Simulation summary

Compound	Symmetry	Theory	Result
Cu2PdF8	P21/c	r2SCAN meta-GGA	distance to the next valence band of its spin 0.00 eV
Cs3SrMn2Br9	P-3m1	r²SCAN+U+rVV10	distance to the next valence band of its spin 0.00 eV
TlCuPaSe3	Cmcm	r²SCAN+rVV10	distance to the next valence band of its spin 0.00 eV
CsV2MoO8	P-1	r²SCAN+U	distance to the next valence band of its spin 1.32 eV
PaCl4 (protactinium tetrachloride)	I41/a	r²SCAN+rVV10	distance to the next valence band of its spin 0.00 eV; distance to the valence top of the other spin 2.12 eV
Na3Ac2NpTe6	C2/m	r²SCAN+rVV10	distance to the next valence band of its spin 0.08 eV
Rb2ScNpTe4	P2/m	r²SCAN+rVV10	distance to the next valence band of its spin 0.21 eV
FrNiBr3	P63/mmc	r²SCAN+U+rVV10	distance to the next valence band of its spin 0.00 eV